First-principles data

formula & symmetry & system & theory & remark & result & experiment \\
\hline
Zn2SiGeP4 & I-4 & Vac_Zn× (site 2 of 2), 40-site supercell & r2SCAN & - & calculated largest eigenvalue gap in the neighborhood of the Fermi level 1.276 eV; calculated E_LUMO − E_HOMO 0.000 eV & - \\
L12 Ni3Fe & Pm-3m & Re substituting for Ni, 1 in 24 & r2SCAN & - & a-axis lattice constant 3.528 Å; average distance from the impurity site to the 12 nearest atoms 2.526 Å; relative change in mean atomic volume 1.219 % & - \\
(110) NiAsO4 surface & I41md & 13.2-Å-thick slab & GAM & doubtful: it includes the strain energy of another functional's geometry & specific surface energy 0.22 J/m² & - \\
Li2MnSnSe4 & I-4 & Se_i×, 32-site supercell & DD-r²SCANH & - & calculated largest eigenvalue gap in the neighborhood of the Fermi level 1.937 eV; calculated E_LUMO − E_HOMO 1.937 eV; total spin moment per cell 0.000 μB; highest spin moment of any atom 4.531 μB & undoped Li2MnSnSe4 (orthorhombic): band gap = 2.03 eV \\
(101) Mg2Y3Sc surface & P4/mmm & 3.5-Å-thick slab & r2SCAN & - & E_vac − E_F 3.13 eV & - \\
(100) WGeAs surface & C2/m & 12.0-Å-thick slab & r2SCAN & - & specific surface energy 1.66 J/m² & - \\
(0001) TaSn2 surface & P6422 & 14.8-Å-thick slab & HSEsol+SOC & - & E_vac − E_F 4.38 eV & - \\
Ba2Ag2Cu2SeS3 & Cm & - & PBEsol & - & volume per atom 21.5 Å^3/atom & - \\